Simulation summary

| crystal | symmetry | theory | mean separation ⟨d⟩ between selenium and its 22 closest neighbors [Å] |
|---|---|---|---|
| orthorhombic Y<sub>4</sub>O<sub>4</sub>TeSe | No. 65 | PBEsol | 3.594 |